DFT results

We ran vdW-DF-cx on a sheet of ordered W0.5Mo0.5S2 (-1% uniaxial strain in its plane, at right angles to a shortest lattice vector) and found that its electron affinity χ is 4.21 eV.
When NbIr3 (Pm-3m) is calculated with PBE, the elastic tensor component C44 is 251.0 GPa, the ν_H is 0.231, the v_L (polycrystal) is 5.680 km s⁻¹, the aggregate shear-wave velocity V_S is 3.360 km s⁻¹ and the Θ_D (elastic) is 449.0 K.
We ran PW91 on MnZnTiO4 (Imma) and found that its density of states N(E) averaged over approximately E_F ± 0.4 eV is 0.349 states/eV per atom, its spin polarization around the Fermi energy is 40.58 % and its maximum site-projected spin moment is 4.185 Bohr magnetons.
When ordered InP0.5As0.5 (Pm) (Pm order with 44% unlike pairs) is calculated with PET-OMAD-S (machine-learned potential), the incompressibility is 59 GPa.
We ran PBE on HfTaNi (Amm2) and found that its lattice parameter a is 8.490 Å, its lattice parameter b is 5.350 Å and its unit-cell edge length c is 8.990 Å.
When ordered GaP0.75As0.25 (P-4m2) is calculated with GW (G₀W₀@PBEsol), the calculated E_gap is 1.83 eV. Measurements on GaP0.75As0.25 (alloy, F-43m) find a band gap of 2.12 eV (300 K, indirect, single-crystal epitaxial film, optical measurement).
When MnCoPt2 (Pmmm) is calculated with r2SCAN, the net magnetization is 0.00 μB/atom.
When ZrTaC (R3m) (on the lattice of TiTaC) is calculated with PBE, the density of states N(E) averaged over approximately E_F ± 0.2 eV is 0.583 states/eV per atom and the average v_F is 4.336 10⁵ m/s.